PBEsol+D3(BJ) predicts that Na3BaSr2AsSb2 in No. 38 (remark: doubtful: it includes the strain energy of another functional's geometry) has a formation energy referenced to the P-62m phases of Na3Ba3AsSb2 and Na3Sr3AsSb2 of 1.259 meV per atom.